LDA run on rhombohedral cobalt aluminide (10-10) surface (R-3m, #166), 6.3 Å film (remark: doubtful) finished: work function Φ = 4.52 eV
LDA run on rhombohedral TaWMoN3 (tantalum tungsten molybdenum nitride) (R3, #146), neutral Ta_Mo, 24-atom cell finished: DOS within ~0.4 eV of EF = 0.432 states/eV per atom